| formula | symmetry | system | functional | mean atomic volume [Å^3/atom] |
|---|---|---|---|---|
| Sc3Fe2Ru6Ni | R-3m | - | PBEsol | 14.9 |
| hexagonal SnAl3IrY3Ge | P-6 | -0.75% uniaxial strain along [11-20] | HSE06 | 20.5 |